With LDA, we obtain for a (110)-oriented triclinic CuO₄W surface (10.3 Å film) (remark: not the ground state) a density of states within about 0.2 eV of the Fermi level of 0.512 states/eV per atom and a largest spin moment on one atom of 0.006 μB.
Calculations on AuCuZr in P6̄m2 with MACE-MPA-0 (machine-learned potential) yield an elastic constant C44 of 32.78 GPa, a Poisson's ratio (Hill average) of 0.349, a longitudinal speed of sound in a polycrystal of 4.177 km/s, a transverse speed of sound in a polycrystal of 2.010 km/s and an elastic Debye temperature of 259.8 K.
Calculations on a (110)-oriented MoV₃ surface in Cmcm (14.6 Å film) with OFR2 yield a density of states within about 0.2 eV of the Fermi level of 1.313 states/eV per atom.
With optB88-vdW, we obtain for a (001)-oriented OZn surface in Pbca (8.4 Å film) an electron affinity of 4.6 eV. In the lab, OZn (wurtzite, P63mc) shows an electron affinity of 4.35 eV.
Calculations on the (100) surface of ScIn2AlN4 in I-4 (12.0 Å film) with r²SCAN yield a computed band gap of 0.3 eV.
Calculations on a neutral V_W center in CoTi₂W in P4/mmm (32-atom cell) with r2SCAN+rVV10 yield a density of states within about 0.4 eV of the Fermi level of 0.870 states/eV per atom, a spin polarisation near the Fermi level of 6.96 %, a net spin moment of the cell of 2.749 μB and a largest spin moment on one atom of 1.304 μB.
With GGA-PBEsol, we obtain for a Te_Po center in Br₆PoRb₂ in Fm3̄m (1 in 4) a substitution energy of 0.5 eV.
With HSE, we obtain for the (001) surface of LaNiCu2 in P-1 (12.0 Å film) a density of states within about 0.2 eV of the Fermi level of 0.470 states/eV per atom.
Calculations on Al₂BaMg₆ in P4/mmm with HSEsol yield a bulk modulus of 39 GPa.
Calculations on a (110)-oriented CaN₂Si surface in I4̄2d (9.2 Å film) with MS1 (remark: doubtful: it includes the strain energy of another functional's geometry) yield a surface energy of 1.5 J/m².
Calculations on the (001) surface of scheelite-type CaMoO4 in I41/a (8.5 Å film) with LDA yield an ionization potential of 7.7 eV.
With PBEsol+DMFT, we obtain for a Fe_Zn center in ilmenite-type GeO₃Zn in R3̄ (1 in 8) a largest lasting moment of a d shell in the paramagnet of 3.858 μB and a largest instantaneous moment of a d shell of 3.877 μB.